Ga3IrO6 [P21/m] was studied in r2SCAN, where its volume equals 10.9 Å³/atom.
Bi2O4SeSr2 [I4/mmm] was studied in r²SCAN+rVV10, where its volume equals 19.6 Å³/atom.
BaOSn [P4/nmm] was studied in r²SCAN+rVV10, where its volume equals 23.9 Å³/atom.
Within r2SCAN, Zr15WN16 [Cmmm] is found to have a density of 7.73 g/cm³, a cohesive energy of 7.12 eV/atom and a states at Fermi level of 0.28 per eV per atom.
Within r2SCAN, B4Sn2Ta3 [Immm] is found to have a formation energy of -0.45 eV/atom.
Within r2SCAN, the GaMgRh2(11-20) surface [P63/mmc] is found to have a work function of 4.50 eV.
Within r2SCAN, the Bi11Cu12GdMgS36Sr11(011) surface [Pm] is found to have a surface energy of 0.39 J/m2.
Within r2SCAN, VNi4Cu2Pb [I-4m2] is found to have a volume of 13.6 Å³/atom.
AgCsSn15Te15 [P1] was studied in r²SCAN+rVV10, where its density equals 6.31 g/cm³ and its cohesive energy equals 3.20 eV/atom.
Cu6Ni2Re3Ta2Ti5 [P4/mmm] was studied in r²SCAN, from the Fermi surface, where its mean plasma frequency equals 3.15 eV.
Within r2SCAN, the (10-14) surface of YCu3Au2 [R3m] is found to have a surface energy of 1.45 J/m2.
Within r2SCAN, Au2BeMg3Pt3 [P-62m] is found to have a calculated band gap of 0.00 eV.